| formula | system | theory | remark | result |
|---|---|---|---|---|
| 7-cation-layer α-Al2O3(0001) slab (corundum, R-3c) in vacuum | indexed on a 4.8 × 4.8 × 13.0 Å cell, 2×2 cell, bare, doped with 1 Ga for Al per 78 Å² cell, dopants in the second cation layer | LDA on r2SCAN+rVV10 geometries | not checked against measurements | solution energy (taking up β-Ga2O3 and giving off corundum) 0.129 eV per Ga; ΔE_vac(doped) − ΔE_vac(undoped) with ΔE_vac taken as dopant-side face minus far face -0.01 eV |
| Pca2_1 Hf0.5Zr0.5O2 (001) slab in vacuum (6 cation layers) | polar axis c, Hf and Zr in alternate planes, 1×2 cell, with 2 × (OH⁻ added on the positive face and H⁺ added on the negative face), doped with 2 Ga for Hf and 1 O vacancy per 53 Å² cell, dopants in the outermost cation layer at the polarization's negative face | r2SCAN on r2SCAN+rVV10 geometries | not checked against measurements; includes a lasting rearrangement of the host | incorporation energy per Ga dopant from β-Ga2O3, with monoclinic HfO2 as by-product -0.099 eV per Ga |
| unsupported 6-cation-layer slab model of the rutile (P42/mnm) TiO2 (110) surface | 2×1 cell, bare, doped with 2 Ga for Ti and 1 O vacancy per 38 Å² cell, dopants in the outermost cation layer | one-shot HSE06 on r2SCAN+rVV10 orbitals and geometries | not checked against measurements | solution energy (taking up β-Ga2O3 and giving off rutile TiO2) 0.582 eV per Ga |